Within r²SCAN, LiCu2AsS4 (I-42m) is found to have a theoretical smallest direct gap of 0.863 eV.